compound	symmetry	case	method	remark	result
rutile-type TiO2 with 1 substitutional In on the Ti sublattice and 1 interstitial H per 16-formula-unit cell	-	lowest arrangement found, stress-free, space group P1, the ideal rutile cell's axes a ≤ b, single domain at 0 K and fixed strain	PBEsol	the same calculation in r2SCAN+rVV10 missed its lab check; the rutile cell can't hold a distortion that may lower it; the cell is polar, so this may be a frozen ferroelectric's response; undoped rutile TiO2 comes out much too soft	permittivity between fields of ±1 MV/cm (along c) 311; polarization induced by 1 MV/cm (along c, in the stiffer sense) 19.03 μC/cm²; energy density stored at 1 MV/cm (along c, in the stiffer sense) 7.86 J/cm³; polarization induced by 1 MV/cm (along c, in the softer sense) 35.82 μC/cm²; energy density stored at 1 MV/cm (along c, in the softer sense) 13.33 J/cm³
a-InGaZnO (In:Ga:Zn = 1:2:1)	-	Zn atom (neighbours O at 1.92, 1.93 and 1.95 Å; H at 1.71 Å; nearest metal Ga at 3.12 Å; 1.71 Å from the defect) at an O vacancy holding one H (charge +1; as H on metal; the missing O was bonded to 2 In, 1 Ga and 1 Zn; nearest metals Zn at 2.0 Å, In at 2.2 Å, In at 2.3 Å, Ga at 2.5 Å and In at 3.3 Å)	HSE06 on r²SCAN geometries	such values missed their lab check; a learned potential made the glass	quadrupole coupling C_Q of ⁶⁷Zn 13.3 MHz; field-gradient asymmetry η 0.63
bare MgO(100)	-	ligand transfer O* + COF2 → O-COF* + F*, which hands F to a top Mg atom (originally bonded to 5 O), 1.41 nm² cell	r²SCAN+rVV10	-	zero-point correction to the adsorption energy before reaction 0.03 eV; zero-point correction to the reaction energy (from the separated reactants to the product) 0.03 eV
monoclinic HfO2	-	W(Hf)-Mg(Hf) pair, charge -1, spin 1/2, about C1 symmetry, nucleus: O with 1 W at 1.93 Å and 2 Hf at 2.13 to 2.17 Å, 1.93 Å from the atom with the most spin	HSE06	-	principal ¹⁷O hyperfine value (smallest in size) 6.52 MHz; principal ¹⁷O hyperfine value (middle in size) -7.73 MHz; principal ¹⁷O hyperfine value (largest in size) 10.8 MHz; core-polarization part of the isotropic ¹⁷O hyperfine coupling 1.03 MHz
theta-Al2O3	-	migration of the Be interstitial, path: the lowest for long-range travel along one line, charge +2	r2SCAN	a rival form or path lies close; not checked against measurements	migration barrier at a hydrostatic volume change of -1.5% 0.830 eV; migration barrier at a hydrostatic volume change of +1.5% 0.858 eV; migration barrier at +2% biaxial strain in the (001) plane 1.028 eV; migration barrier at -1% strain under uniaxial stress along [100] 0.736 eV; migration barrier at +1% strain under uniaxial stress along [100] 0.957 eV
diamond-cubic Ge	Fd-3m	Cu on Ge's site, at the measured lattice, charge -2, spin 1/2, about Cs symmetry, nucleus: Ge with 4 Ge at 2.45 Å, 4.09 Å from the atom with the most spin, mean of 3 alike	DD-PBE0 on HSE06 geometries	probably depends on the cell's size; sensitive to the k-mesh; the isotropic part lacks core polarization	isotropic ⁷³Ge hyperfine coupling a -3.98 MHz; axial ⁷³Ge hyperfine coupling b (A∥ = a + 2b) -1.12 MHz
the second transition state in the aqueous cleavage of the Si-O bond of Si(CH3)(OH)2-OSiH3 (a cluster model of a low-k organosilicate) by OH⁻	-	no further explicit waters, etchant at 1 mol/L, associative path; at this point: Si-O breaks	ωB97M-V/SMD//B3LYP-D4	-	Si-O Wiberg bond order (bond to the leaving group) 0.24; intrinsic atomic orbital charge on the central Si 1.80 e; intrinsic atomic orbital charge on the leaving O -1.10 e
a-InGaZnO (In:Ga:Zn = 2:1:3)	-	O atom (of a hydroxyl; neighbours Zn at 2.07 Å (which has 4 O), In at 2.18 Å (6 O), In at 2.38 Å (5 O); H at 0.972 Å; 0.97 Å from the defect) at interstitial H (charge -1; as a hydroxyl; nearest metals Zn at 2.5 Å, In at 2.5 Å, Zn at 2.5 Å, Zn at 2.6 Å and In at 2.7 Å)	r2SCAN	such values missed their lab check; a learned potential made the glass; it may ionize in a larger cell; metals trap two of the electrons, and in HSE06 such forms are almost never as stable as charge +1	quadrupole coupling C_Q of ¹⁷O -6.00 MHz; field-gradient asymmetry η 0.24
CH3CH(CH2)CH3 ligand loss from Al(CH3CH(CH2)CH3)Cl* to give AlCl* and CH3CH(CH2)CH3* on the Al-terminated (10-11) surface of Ni2Al3	-	-	optB88-vdW//rev-vdW-DF2	this method puts whole depositions too far uphill	reaction energy (each species adsorbed separately) -0.39 eV
wurtzite ZnO	-	Na(Zn)-Cu(Zn) pair, charge -1, spin 1/2, about Cs symmetry, nucleus: Cu with 4 O at 1.86 to 2.00 Å, part of the defect and with the most spin	r²SCAN on HSE06 geometries	not checked against measurements	quadrupole coupling eQVzz/h of ⁶³Cu 98.5 MHz
bare (111)-oriented copper surface	-	surface Cu atom (bonded to 9 Cu, and to O of the adsorbate; 0.1 Å above the adsorbate-free surface's top heavy atom; one of 2 alike) beside intact adsorbed SiMe2(OMe)2, coverage 1.14 per nm²	r²SCAN ΔSCF on r²SCAN+rVV10 geometries	its lab check passed, but had no case like this	core-level Cu 2p3/2 binding energy (from the Fermi level, calibrated to one measured line) 932.46 eV; core-level Cu 2p3/2 binding-energy shift (relative to the substrate's own line) -0.34 eV; initial-state part of the Cu 2p3/2 shift (relative to the substrate's own line) -0.42 eV; final-state (screening) part of the Cu 2p3/2 shift (relative to the substrate's own line) 0.08 eV
gaseous Cr(CO)4(CNMe)	-	name: tetracarbonyl(methyl isocyanide)chromium	PBE0-D3(BJ)//ωB97X-D3(BJ)	the double hybrid and the other functionals disagree	vertical ionization energy 7.31 eV
bare (111)-oriented rhodium surface	-	ordered monolayer of the phosphonic acid C12H27O3P (R-PO(OH)2 → RPO3* + H2, R = dodecyl), 4.6 molecules per nm², 2 per cell	rev-vdW-DF2	this kind of calculation missed its lab check	monolayer thickness (from the uncoated surface's top atom to the molecules', not counting H) 15.0 Å
In2O3:Nb (Ia-3, [Nb] = 4.8×10²⁰ cm⁻³, 1.56% of In sites)	-	periodic array of neutral dopants, site beside 6 O, at the undoped r2SCAN lattice, site symmetry 2, no spin-orbit coupling	r2SCAN	the same calculation in HSE06 missed its lab check; the Fermi level is uncertain	Fermi level above the valence band edge 2.859 eV; rise of the absorption edge 1.225 eV
HCHO adsorbed on Mo(110) precovered with 1.1 PhMe per nm²	-	1.75 nm² cell	rev-vdW-DF2	this method missed its lab check on clean surfaces	adsorption energy (negative if bound) -2.40 eV
wurtzite GaN	-	Ir(i), charge 0, spin 1/2, about Cs symmetry, nucleus: Ga with 4 N at 1.91 to 2.06 Å and 1 Ir at 2.43 Å, 2.43 Å from the atom with the most spin, mean of 2 alike	HSE06	-	net spin on the atom (in its Voronoi cell) 0.010 electrons; net s spin on the atom (in its PAW sphere) -0.005 electrons; net p spin on the atom (in its PAW sphere) -0.006 electrons; net d spin on the atom (in its PAW sphere) 0.014 electrons